First-principles data

Q: What does PBEsol give for Al2B2P3N [Fmm2]?
A: The mean nearest-neighbour (NN) distance of phosphorus for a coordination number of 4 is 2.180 angstrom.

Task: estimate the PBE result for Ga2Al2NP3 [Cm].
Answer: mean nearest-neighbour (NN) distance of phosphorus for a coordination number of 4 2.371 angstrom

Task: estimate the r2SCAN result for Cs2H4AsPO8 [Pm].
Answer: mean nearest-neighbour (NN) distance of phosphorus for a coordination number of 4 1.546 angstrom and mean nearest-neighbour (NN) distance of arsenic for a coordination number of 4 1.691 angstrom

Q: What does PBEsol give for Al3As2P [Cc]?
A: The mean nearest-neighbour (NN) distance of phosphorus for a coordination number of 4 is 2.379 angstrom and the mean nearest-neighbour (NN) distance of arsenic for a coordination number of 4 is 2.454 angstrom.

Q: What does PBEsol give for Ga3AsPN [P2_1]?
A: The mean nearest-neighbour (NN) distance of phosphorus for a coordination number of 4 is 2.355 angstrom and the mean nearest-neighbour (NN) distance of arsenic for a coordination number of 4 is 2.438 angstrom.

Q: What does PBE give for Al2PSb [Cm]?
A: The mean nearest-neighbour (NN) distance of phosphorus for a coordination number of 4 is 2.425 angstrom.

Task: estimate the PBEsol result for InGaAsP [I212121].
Answer: mean nearest-neighbour (NN) distance of phosphorus for a coordination number of 4 2.458 angstrom

Q: What does PBE give for Ga2Al2NAs2P [Pm]?
A: The mean nearest-neighbour (NN) distance of phosphorus for a coordination number of 4 is 2.367 angstrom and the mean nearest-neighbour (NN) distance of arsenic for a coordination number of 4 is 2.441 angstrom.

Task: estimate the PBEsol result for Al5Sb2PAs2 [Cm].
Answer: mean nearest-neighbour (NN) distance of phosphorus for a coordination number of 4 2.413 angstrom and mean nearest-neighbour (NN) distance of antimony for a coordination number of 4 2.633 angstrom

Task: estimate the r2SCAN result for Ga3Al3As4P2 [P1].
Answer: mean nearest-neighbour (NN) distance of phosphorus for a coordination number of 4 2.378 angstrom

Task: estimate the PBE result for Tl2Ti2AsPSe10 [Cm].
Answer: mean nearest-neighbour (NN) distance of phosphorus for a coordination number of 4 2.230 angstrom and mean nearest-neighbour (NN) distance of arsenic for a coordination number of 4 2.360 angstrom

Q: What does PBE give for Ga6PNAs3Sb [Cm]?
A: The mean nearest-neighbour (NN) distance of phosphorus for a coordination number of 4 is 2.448 angstrom and the mean nearest-neighbour (NN) distance of nitrogen for a coordination number of 4 is 2.127 angstrom.

Q: What does PBEsol give for Ga4Al2SbPAs4 [C2]?
A: The mean nearest-neighbour (NN) distance of phosphorus for a coordination number of 4 is 2.401 angstrom and the mean nearest-neighbour (NN) distance of antimony for a coordination number of 4 is 2.582 angstrom.

Q: What does PBE give for Ga6P2As3Sb [Cm]?
A: The mean nearest-neighbour (NN) distance of phosphorus for a coordination number of 4 is 2.430 angstrom.

Q: What does PBE give for In2Ga3AlAsP5 [P1]?
A: The mean nearest-neighbour (NN) distance of phosphorus for a coordination number of 4 is 2.457 angstrom.

Q: What does PBEsol give for InGa2Al3PN5 [Cm]?
A: The mean nearest-neighbour (NN) distance of phosphorus for a coordination number of 4 is 2.217 angstrom and the mean nearest-neighbour (NN) distance of nitrogen for a coordination number of 4 is 2.008 angstrom.

Task: estimate the PBEsol result for AlBPN [I212121].
Answer: mean nearest-neighbour (NN) distance of phosphorus for a coordination number of 4 2.201 angstrom

Q: What does PBEsol give for Au4Pb2As2PSb [Cm]?
A: The mean nearest-neighbour (NN) distance of phosphorus for a coordination number of 4 is 2.323 angstrom and the mean nearest-neighbour (NN) distance of arsenic for a coordination number of 4 is 2.438 angstrom.

Task: estimate the PBE result for Al12Sb3PAs8 [Cm].
Answer: mean nearest-neighbour (NN) distance of phosphorus for a coordination number of 4 2.429 angstrom and mean nearest-neighbour (NN) distance of antimony for a coordination number of 4 2.652 angstrom

Q: What does PBEsol give for InGa2Al3P2N4 [Cm]?
A: The mean nearest-neighbour (NN) distance of phosphorus for a coordination number of 4 is 2.289 angstrom and the mean nearest-neighbour (NN) distance of nitrogen for a coordination number of 4 is 2.030 angstrom.

Task: estimate the PBE result for GaAl5As3P3 [Pmm2].
Answer: mean nearest-neighbour (NN) distance of phosphorus for a coordination number of 4 2.404 angstrom

Q: What does PBE give for Al2AsP [P2_1/m]?
A: The mean nearest-neighbour (NN) distance of phosphorus for a coordination number of 4 is 2.401 angstrom and the mean nearest-neighbour (NN) distance of arsenic for a coordination number of 4 is 2.466 angstrom.

Task: estimate the PBEsol result for SiP2O7 [P21/c].
Answer: mean nearest-neighbour (NN) distance of phosphorus for a coordination number of 4 1.536 angstrom